Calculated properties

When an O atom (bonded to 2 In and 1 Ga at 1.86 to 2.14 Å) in amorphous InGaZnO4 (defect-free, quenched sample 8) is calculated with LAK on r2SCAN geometries (remark: such values missed their lab check; a learned potential made the glass), the ¹⁷O quadrupolar coupling constant C_Q is 3.98 MHz.